Ti5Ru (space group No. 65), ε_[100] = +2%, uniaxial
functional: r2SCAN
remark: without LO-TO splitting
top zone-centre optical mode: 256 1/cm

TaNb2Sb3 (space group No. 109)
functional: MACE-MPA-0 (machine-learned potential)
remark: without LO-TO splitting
top zone-centre optical mode: 210 1/cm

V2CuC (space group No. 160)
functional: PET-OMAD-S (machine-learned potential)
remark: without LO-TO splitting
top zone-centre optical mode: 755 1/cm

VPSe (space group No. 71)
functional: SevenNet-0 (machine-learned potential)
remark: without LO-TO splitting
top zone-centre optical mode: 326 1/cm

Ga2B4As3Bi3 (space group No. 156)
functional: PBEsol
remark: without LO-TO splitting
top zone-centre optical mode: 636 1/cm

Ca3GaO (space group No. 221), -1.6% (001) biaxial strain
functional: HSE06
remark: without LO-TO splitting
top zone-centre optical mode: 323 1/cm

Ir2Cu (space group No. 139)
functional: PET-OMAD-S (machine-learned potential)
remark: without LO-TO splitting
top zone-centre optical mode: 225 1/cm

Mo3Rh2Pt (space group P4/mmm)
functional: PBEsol
remark: without LO-TO splitting
top zone-centre optical mode: 239 1/cm